With r2SCAN meta-GGA, we obtain for MgLaLuO<sub>4</sub> [I4mm, #107] a length of lattice vector a of 3.815 Å, a c-axis lattice parameter of 12.07 Å, a theoretical density of 7.602 g cm⁻³, an avg. NN distance r<sub>NN</sub> of 2.054 Å, a shortest O–neighbor distance in the first coordination shell of 1.908 Å and a maximum first-shell bond length around oxygen of 2.330 Å.

Calculations on WMoS<sub>2</sub>Te<sub>2</sub> [P-6m2, #187] with PBE+D3(BJ) yield a length of lattice vector a of 3.308 Å, a c-axis lattice parameter of 12.99 Å, a theoretical density of 8.084 g cm⁻³, an avg. NN distance r<sub>NN</sub> of 2.567 Å, a shortest Te–neighbor distance in the first coordination shell of 2.690 Å and a maximum first-shell bond length around tellurium of 2.690 Å.